r2SCAN gives Ca2EuCoO5 (No. 99) a compression modulus of 153 GPa.
r2SCAN+rVV10 gives TlCuS (No. 129) a compression modulus of 37 GPa.
r2SCAN predicts that C14 FeBe2 (P63/mmc) has a compression modulus of 154 GPa.
r2SCAN+rVV10 predicts that Cs2HgGeTe4 (No. 121) has a compression modulus of 19 GPa.
r2SCAN gives EuScAl2O6 (No. 26) a compression modulus of 215 GPa.
r2SCAN+rVV10 gives K2MgB3P5 (No. 4) a compression modulus of 55 GPa.
r2SCAN gives MnCoRuSi (F-43m) a compression modulus of 238 GPa.
r2SCAN gives NaCdF3 (No. 161) a compression modulus of 59 GPa.
PBE gives cubic potassium fluorosilicate a compression modulus of 19 GPa.
r2SCAN+rVV10 gives Sn2VWO6 (No. 1) a compression modulus of 43 GPa.
r2SCAN predicts that SrCaAu2Si2 (No. 164) has a compression modulus of 71 GPa.
PBE gives DyPt2In (No. 194) a compression modulus of 123 GPa.